{"compound": "B1 YN", "system": "strontium dopant on an yttrium site, 12.5% Sr-doped", "method": "r²SCAN+rVV10", "calculated widest gap near the Fermi level [eV]": 0.719, "calculated gap between filled and empty levels [eV]": 0.000, "measured": "undoped YN (Fm-3m): band gap 1.5 eV"}
{"compound": "GaAlBN3", "space_group": "Cc, No. 9", "method": "GW (G₀W₀@r²SCAN)", "calculated widest gap near the Fermi level [eV]": 5.625, "calculated gap between filled and empty levels [eV]": 5.625}